Simulation summary

DFT-r2SCAN gives the (001) surface of ReO2 (Pbcn) a surface formation energy of 2.12 J/m². r²SCAN+U gives orthorhombic Fe3V2O12As (Cmcm) a calculated density of 4.18 g/cm3 and an E_hull (compound itself excluded from the hull) of 5 meV/atom. DFT-r2SCAN gives monoclinic Nb6SrO16 (Cm) a shear modulus μ of 74 GPa and a modulus of elasticity of 191 GPa. DFT-r2SCAN predicts that rhombohedral Ti4Hf6Sc6C11 (R-3m) has a bulk elastic modulus of 147 GPa. DFT-r2SCAN gives WC-type niobium nitride a formation enthalpy of -1.33 eV atom⁻¹. In the lab, NbN (phase not stated) shows a formation enthalpy of -59 kcal/mol (298 K). DFT-r2SCAN predicts that hexagonal Bi3Pd2 (P63/mmc) has a bulk elastic modulus of 88 GPa. r²SCAN+rVV10 predicts that 2H-TaS2 (P63/mmc) has a calculated density of 6.89 g/cm3, an E_hull (compound itself excluded from the hull) of -11 meV/atom and a Fermi-level density of states of 0.48 per eV per atom. In experiments on TaS2 (P63/mmc), the density is 6.86 g/cm³ (hexagonal). DFT-r2SCAN predicts that Li2GeO3 (Cmc21) has a bulk elastic modulus of 76 GPa. DFT-r2SCAN gives NASICON-type NaTi2As3O12 a calculated density of 3.52 g/cm3, an E_hull (compound itself excluded from the hull) of -11 meV/atom and a cohesive energy of 5.02 eV atom⁻¹. DFT-r2SCAN gives tetragonal CdSr23Si8O40 (P4) a calculated density of 4.74 g/cm3, an E_hull (compound itself excluded from the hull) of 18 meV/atom and a cohesive energy of 5.84 eV atom⁻¹. DFT-r2SCAN gives orthorhombic SrTe2O7 (Imma) a calculated density of 5.46 g/cm3, an E_hull (compound itself excluded from the hull) of 25 meV/atom and a cohesive energy of 4.15 eV atom⁻¹. r²SCAN+rVV10 predicts that orthorhombic AgNaCsSeCl (Cmc21) has a cell volume per atom of 29.2 Å³/atom. DFT-r2SCAN gives the (110) facet of orthorhombic SrK2Br4 (Pbam) a surface formation energy of 0.20 J/m². r²SCAN+rVV10 predicts that cubic CdMg3BaTe5 (P213) has a shear modulus μ of 12 GPa and a modulus of elasticity of 33 GPa. r²SCAN+rVV10 gives Rb7Al6Si6 (Fmmm) a calculated density of 2.04 g/cm3, an E_hull (compound itself excluded from the hull) of 37 meV/atom, a cohesive energy of 3.09 eV atom⁻¹ and a Fermi-level density of states of 0.27 per eV per atom. DFT-r2SCAN gives the (102) facet of tetragonal Au3CuTa8 (P4/mmm) a surface formation energy of 2.24 J/m². DFT-r2SCAN gives TaIr8 (I4/mmm) a formation enthalpy of -0.28 eV atom⁻¹. r²SCAN+rVV10 predicts that rhombohedral DyLiO2 (R-3m) has a splitting between the lowest and next conduction bands at the conduction band minimum of 3.46 eV, a minimum splitting between the top two valence bands near the VBM of 0.11 eV, a m_h* along the lightest direction of 1.43 m0, a largest principal effective mass of holes of 2.69 m0, a splitting between the spin-up and spin-down valence band maxima of 0.00 eV and a splitting between the top two valence bands at the VBM of 0.38 eV. G0W0 from r²SCAN gives InNbMoO7 (Pca21) a calculated E_g (G0W0) of 4.09 eV. DFT-r2SCAN gives monoclinic Si9O4N6 (P21) a cell volume per atom of 13.4 Å³/atom. DFT-r2SCAN gives hexagonal zinc sulfide (ZnS) (P6422) a bulk elastic modulus of 87 GPa. Experimentally, ZnS (phase not stated) has a bulk modulus of 77.6 GPa. r²SCAN+rVV10 predicts that Tl3PS4 (Pnma) has a calculated density of 6.06 g/cm3, an E_hull (compound itself excluded from the hull) of -57 meV/atom and a cohesive energy of 3.38 eV atom⁻¹. Experimentally, Tl3PS4 (Pnma) has a density of 6.04 g/cm³ (K3PS4 type, X-ray density, X-ray diffraction). DFT-r2SCAN gives a neutral Cu vacancy in Ti4CuAu3 (P4mm) a change in total cell magnetization due to one vacancy of 0.00 μ_B. r²SCAN, against HSE06's band edges predicts that interstitial H in K3VO4 (Pnma) has a defect donor level below the conduction band edge of 1.61 eV, an acceptor charge transition level referenced to the VBM of 4.31 eV, a depth of the defect's deepest level from the nearer band edge of 1.61 eV and an E_f(H_i⁺) at the VBM referenced to H2(g) of -2.04 eV. r²SCAN+rVV10 predicts that trigonal Zn4Pt4La3Ba2K3C12 (P-3m1) has a formation enthalpy of -0.42 eV atom⁻¹. DFT-r2SCAN predicts that the (10-2) facet of monoclinic SnGeO4 (P21/c) has a surface formation energy of 1.46 J/m². DFT-r2SCAN predicts that ScHf3C4 (R-3m) has a bulk elastic modulus of 218 GPa. r²SCAN+U gives tetragonal Mn15O16 (I41/amd) (species: O2) an O2 removal energy averaged over the entire O2 content of 7.71 eV per molecule and a theoretical weight loss on complete O2 release of 23.7 %. DFT-r2SCAN predicts that triclinic Co47FeSi23B (P1) has an E_hull (compound itself excluded from the hull) of 27 meV/atom and a Fermi-level density of states of 0.47 per eV per atom. DFT-r2SCAN gives triclinic Zr2NiTe4 (P-1) a formation enthalpy of -0.92 eV atom⁻¹. DFT-PBEsol predicts that the (111) surface of C54 TiGe2 (Fddd) has a surface formation energy of 1.47 J/m². r²SCAN+rVV10 predicts that rhombohedral YRbO2 (R-3m) has a shear modulus μ of 54 GPa and a modulus of elasticity of 135 GPa.